* Co₂BaP₂ [I4/mmm, tetragonal]: r²SCAN L* (CIELAB colour) 68, colour parameter a* 2, yellowness (b*) 4, C* (CIELAB color) 4